Calculated properties

MgAg2SiS4 in I-42m by GGA-PBEsol -> relative energy E_rel (reference: I-4 ordering) 15.87 meV atom⁻¹
Cu2InGaSe4 in Ama2 by MACE-MPA-0 (machine-learned potential) -> relative energy E_rel (reference: I-4 ordering) 29.09 meV atom⁻¹
ZnGa2S4 in Aem2 by PBE0 (remark: doubtful: it includes the strain energy of another functional's geometry) -> relative energy E_rel (reference: I-4 ordering) 16.21 meV atom⁻¹
Hg2GeSe4 in Ama2 by LDA -> relative energy E_rel (reference: I-4 ordering) 93.70 meV atom⁻¹